First-principles data

GeSi2S6 (space group C222)
functional: HSE06@PBE
calculated VBM–CBM gap: 2.27 eV

GaBNP (space group P3m1, no. 156)
functional: HSE06@PBE
calculated VBM–CBM gap: 1.25 eV

AgAu₇O₄ (space group P2/m, no. 10)
functional: DFT-PBE
calculated VBM–CBM gap: 0.51 eV

NbSSe (space group P3m1, no. 156)
functional: DFT-r2SCAN
calculated VBM–CBM gap: 0.00 eV